Calculations on the In$_{\mathrm{Si}}$–Si$_{\mathrm{i}}$ pair in Si (charge 0, spin 1/2, about Cs symmetry, nucleus: Si with 4 Si at 2.36 to 2.37 Å, 4.72 Å from the atom with the most spin) with DD-PBE0 on HSE06 geometries (remark: probably depends on the cell's size; the isotropic part lacks core polarization) yield a ²⁹Si isotropic hf coupling (A$_{xx}$ + A$_{yy}$ + A$_{zz}$)/3 of -78.3 MHz and an anisotropic part b of the silicon-29 hyperfine interaction (where A∥ = a + 2b) of -1.57 MHz.

Calculations on the F$_{\mathrm{C}}$–V$_{\mathrm{Si}}$ pair in 4H-SiC (P6$_3$mc) (4H polytype, charge +2, spin 3/2, on the hexagonal site of Si and the quasi-cubic site of C, about Cs symmetry, nucleus: Si with 4 C at 1.84 to 1.89 Å, 1.84 Å from the atom with the most spin, mean of 4 alike) with r2SCAN on HSE06 geometries (remark: a state with opposed spins is lower; not HSE06's ground state; the isotropic part lacks core polarization) yield a ²⁹Si isotropic hf coupling (A$_{xx}$ + A$_{yy}$ + A$_{zz}$)/3 of 11.1 MHz and an anisotropic part b of the silicon-29 hyperfine interaction (where A∥ = a + 2b) of 0.20 MHz.

With PBEsol on HSE06 geometries, we obtain for the As$_{\mathrm{Si}}$–F$_{\mathrm{O}}$ pair in α-quartz SiO$_2$ (charge -1, spin 1/2, about C1 symmetry, nucleus: Si with 4 O at 1.60 to 1.63 Å, 3.0 Å from the atom with the most spin) (remark: this charge is never the stable one; the isotropic part lacks core polarization) a ²⁹Si isotropic hf coupling (A$_{xx}$ + A$_{yy}$ + A$_{zz}$)/3 of -12.5 MHz and an anisotropic part b of the silicon-29 hyperfine interaction (where A∥ = a + 2b) of -1.14 MHz.

With r2SCAN on HSE06 geometries, we obtain for Y on Si's site in β-Si3N4 (P63/m) (charge -2, spin 1/2, about Cs symmetry, nucleus: Si with 4 N at 1.72 to 1.73 Å, 7.39 Å from the atom with the most spin) (remark: this charge is never the stable one; the isotropic part lacks core polarization) a ²⁹Si isotropic hf coupling (A$_{xx}$ + A$_{yy}$ + A$_{zz}$)/3 of -12.1 MHz and an anisotropic part b of the silicon-29 hyperfine interaction (where A∥ = a + 2b) of -0.61 MHz.

With DFT-HSE06, we obtain for a Cu$_{\mathrm{Si}}$ center in Si$_2$N$_2$O (Cmc2$_1$) (charge -2, spin 1/2, about C1 symmetry, nucleus: Si with 1 O at 1.64 Å and 3 N at 1.65 to 1.74 Å, 2.93 Å from the atom with the most spin) (remark: the isotropic part lacks core polarization) a ²⁹Si isotropic hf coupling (A$_{xx}$ + A$_{yy}$ + A$_{zz}$)/3 of 4.73 MHz and an anisotropic part b of the silicon-29 hyperfine interaction (where A∥ = a + 2b) of 0.50 MHz.